Crystal; Symmetry; Theory; Calculated band gap [eV]
Sr2Ge (distrontium germanide); Fm-3m, no. 225; MN12-SX; 0.8